Formula	Symmetry	lab value	Functional	Remark	Computed energy band gap [eV]
antimony triiodide (SbI3)	P-31m	SbI3 (R-3): band gap 2.2 eV	HSEsol	-	2.29
ordered As2Se0.5S0.5	P-3m1	-	LDA	-	0.00
TiV4Mo	F-43m	-	HSE06	-	0.00
SbNiO3	Pnma	-	OFR2	not the ground state	0.00